formula, space group, system, theory, result
Ta12MoO33, C2, "(10-1) surface, ending in O over half a plane of Ta, half a plane of O, O (out of 3 O), half a plane of Ta, 2 O (out of 3 O), half a plane of O, half a plane of Ta and O, from the bulk band edges", DFT-HSE06, ionization energy 6.67 eV
W2SeS3, Pm, "V on W's site, site 1b at 0.49 0.5 1.0, in the growth that favours it most", r²SCAN+rVV10 with HSE06 band edges, defect formation energy at the valence band maximum (q = 0) 0.44 eV; defect formation energy at the valence band maximum (q = -1) 0.53 eV
monoclinic cobalt(IV) oxide(001) surface, C2/m, "outermost layer O, subsurface Co, from the bulk band edges", DFT-HSE06, ionization energy 9.20 eV
tetragonal CaSr4O5(310) surface, I4/m, "outermost layer CaSr4O5, subsurface CaSr4O5", DFT-r2SCAN, E_surf 0.64 J/m2